Computed values

We ran PBEsol on fluorine at the Σ19 (116)[1-10] symmetric tilt boundary of body-centered cubic Mo (A = 0.61 nm² per solute) (remark: only its sign in r2SCAN was checked against measurements) and found that its Rice-Wang change in work of separation per solute atom, solute at its most stable site on either fracture surface (negative if embrittling) is -2.58 eV.

We ran r2SCAN on Pb at the Σ5 (310)[001] symmetric tilt grain boundary in fcc Cu (one solute atom per 0.81 nm²) (remark: only its sign was checked against measurements) and found that its Rice-Wang change in work of separation per solute atom, solute at its most stable site on either fracture surface (negative if embrittling) is -1.28 eV and its solute-induced change in work of separation, with the solute at its most stable site on either fracture surface is -0.25 J m-2.